First-principles data

According to PBEsol+DMFT at 600 K with a fixed double counting, paramagnetic, HfMnAl (Imma) (double counting: fixed, bands: pbesol, kelvin: 600) has a DMFT gap in the paramagnetic phase of 0.0 eV, a DMFT quasiparticle mass enhancement m*/mb of 2.99, a linear specific-heat coefficient γ (DMFT, per f.u.) of 26.1 mJ/(mol K²), a maximum persistent local moment μ_loc (one Cartesian component, paramagnetic DMFT) of 1.92 μB and a max. local √⟨m_z²⟩ (DMFT) of 2.70 μB. At the r2SCAN+DMFT at 600 K with a fixed double counting, paramagnetic level, Y3Co4 (Immm) (double counting: fixed, kelvin: 600) shows a DMFT gap in the paramagnetic phase of 0.0 eV.